| compound | symmetry | system | method | remark | electron effective mass [mₑ] |
|---|---|---|---|---|---|
| ZrS2 | Pca21 | -1.5% uniaxial strain along [100] | RPBE | - | 0.95 |
| zirconium orthosilicate (ZrSiO4) | I-4m2 | - | r²SCAN | doubtful | 1.14 |
| WMo3S4Se4 | P3m1 | +1% isotropic strain within the (0001) plane | GFN1-xTB (tight binding) | doubtful: it relaxed to a cell whose proportions differ from the given one's by over 8% | 0.84 |
| Ga5AlAs6 | P-4m2 | under 6 GPa | AM05 | - | 0.07 |
| ordered Cd0.5Zn0.5S | P3m1 | uniaxial strain ∥ [11-20]: +3%, transverse dimensions constant | PBE | - | 0.14 |
| PbSnO2 | P4mm | - | r²SCAN | - | 0.29 |
| cubic perovskite silver niobium oxide | - | in the unit cell of NaNbO3 | BLYP | doubtful: the differences between the cells may be largely numerical noise or rounding | 0.39 |
| Mg2Zn2Se3Te | Cm | - | PBEsol+D3(BJ) | - | 0.14 |